First-principles data

Al₂ScInN₄ (P2/m, monoclinic), +2.4% uniaxial strain along [001]
functional: SevenNet-l3i5+D3(BJ) (machine-learned potential)
atomic volume: 10.2 Å³/atom